compound & symmetry & functional & formation energy ΔE$_{cp}$ relative to the most competing phases [meV atom⁻¹] \\
\hline
MgB$_{12}$H$_9$ & P1, triclinic & r2SCAN meta-GGA & 26 \\